First-principles data

According to r2SCAN, the (111) surface of Ba2ZnTeO6 (space group Fm-3m) (ending in half a plane of Zn over BaO3, from the bulk band edges) has a valence band maximum below the vacuum level of 5.0 eV.
At the r2SCAN level, the (001) surface of Mg2SnSiP4 (space group I-4) (ending in half a plane of P over MgSi, from the bulk band edges) shows a valence band maximum below the vacuum level of 6.0 eV.
According to r2SCAN+U, the (100) surface plane of BiNiO(AsO4) (space group P-1) (BiO-terminated, with O beneath, from the bulk band edges) has a valence band maximum below the vacuum level of 6.1 eV.
According to r2SCAN+rVV10, the (20-1) surface of C8H14N2O9Sr (space group C2/c) (ending in 2 H (out of H2O) over HO2, from the bulk band edges) has a valence band maximum below the vacuum level of 6.5 eV.
According to HSE06, a ScIn(PO4)2(310) slab (space group I-4m2) (terminated by O (out of InPO2), with O, O, ScP and O beneath, from the bulk band edges) has a valence band maximum below the vacuum level of 9.3 eV.
According to HSE06, a Ge7Si25(110) slab (space group P1) (Ge4Si4-terminated, with Ge2Si6 beneath, from the bulk band edges) has a valence band maximum below the vacuum level of 5.1 eV.
At the r2SCAN level, the (001) surface of Na2Li2B2O5 (space group Cmcm) (ending in half a plane of NaO over B, from the bulk band edges) shows a valence band maximum below the vacuum level of 4.8 eV.
According to r2SCAN, a Cu2CdSiTe2S2(110) slab (space group C2) (terminated by half a plane of Te, with Cd beneath, from the bulk band edges) has a valence band maximum below the vacuum level of 5.0 eV.
At the HSE06 level, a copper diselenite(110) slab (space group C2/c) (O-terminated, with Se and 2 O beneath, from the bulk band edges) shows a valence band maximum below the vacuum level of 6.8 eV.
At the HSE06 level, a barium zinc oxysulfide(010) slab (space group Cmcm) (S-terminated, with Ba beneath, from the bulk band edges) shows a valence band maximum below the vacuum level of 6.2 eV.
At the r2SCAN level, a filled skutterudite UFe4P12(310) slab (P-terminated, with 2 Fe beneath, from the bulk band edges) shows a valence band maximum below the vacuum level of 5.0 eV.
According to HSE06, a Bi3GaS6(110) slab (space group Cmc21) (S-terminated, with Bi, S and S beneath, from the bulk band edges) has a valence band maximum below the vacuum level of 6.4 eV.
At the r2SCAN level, an ordered inverse spinel magnesium orthostannate(110) slab (space group P4122) (terminated by half a plane of Mg, with MgO2 beneath, from the bulk band edges) shows a valence band maximum below the vacuum level of 6.6 eV.
According to r2SCAN, a barium metaniobate(001) slab (space group Pmma) (terminated by 2 O, with Nb2O2 beneath, from the bulk band edges) has a valence band maximum below the vacuum level of 6.8 eV.
According to HSE06, a zinc-blende beryllium selenide(110) slab (space group F-43m) (BeSe-terminated, with BeSe beneath, from the bulk band edges) has a valence band maximum below the vacuum level of 6.5 eV.
At the r2SCAN level, a La3CuSnS7(11-20) slab (space group P63) (La-terminated, with La and 2 S beneath, from the bulk band edges) shows a valence band maximum below the vacuum level of 4.0 eV.
According to HSE06, an ordered Ba1.5Ca0.5Sn(010) slab (space group Ibam) (Ba-terminated, with Sn beneath, from the bulk band edges) has a valence band maximum below the vacuum level of 2.1 eV.
At the r2SCAN+rVV10 level, a Ba2CaTe3(10-10) slab (space group P-3m1) (BaTe-terminated, with CaTe beneath, from the bulk band edges) shows a valence band maximum below the vacuum level of 5.0 eV.
At the r2SCAN+rVV10 level, a Cu2CdSnTe3Se(001) slab (space group Cm) (terminated by half a plane of Cu, with TeSe beneath, from the bulk band edges) shows a valence band maximum below the vacuum level of 4.8 eV.
According to r2SCAN, the (010) surface of ZnAlON (space group Pmc21) (ending in O over Al, from the bulk band edges) has a valence band maximum below the vacuum level of 5.7 eV.
At the HSE06 level, the (001) surface of Cr2XeF10 (space group P-1) (ending in F over CrF, F, F, Xe and F, from the bulk band edges) shows a valence band maximum below the vacuum level of 9.5 eV.
At the HSE06 level, a neptunium triiodide(001) slab (space group Cmcm) (I-terminated, with NpI, I and I beneath, from the bulk band edges) shows a valence band maximum below the vacuum level of 6.6 eV.
According to r2SCAN, the (11-20) surface of In2TeO6 (space group P321) (ending in In over 4 O, from the bulk band edges) has a valence band maximum below the vacuum level of 7.0 eV.
At the HSE06 level, the (20-1) surface of Mg2TaN3 (space group C2/c) (ending in Mg2TaN3 over Mg2TaN3, from the bulk band edges) shows a valence band maximum below the vacuum level of 5.2 eV.